{"formula": "hydroxylated w-ZnO(0001) with a bridging OH coverage of 5.6 nm⁻²", "case": "surface O atom (bonded to 2 H and Zn; donating 2 H bonds to O; 0.7 Å above the adsorbate-free surface's top heavy atom) beside intact adsorbed Mo(CO)6, areal coverage of 0.92 per square nanometer", "xc": "r²SCAN ΔSCF on r²SCAN+rVV10 geometries", "remark": "its lab check passed, but had no case like this; the slab has an unscreened polarization field; a bond of the surface opens", "final-state (screening) contribution to the O 1s binding energy shift from the substrate line [eV]": 1.84}